DFT results

N₂H₄ + F → NH₂NH + HF reaction with all species adsorbed on Ir(100) / RPBE//rev-vdW-DF2 (remark: a lower minimum lies just before the saddle) / Ea relative to separately adsorbed reactants: 0.00 eV